Calculated properties

CaCo5O10 in Cc was studied in r²SCAN+U, where its net spin moment equals 0.00 μ_B/atom.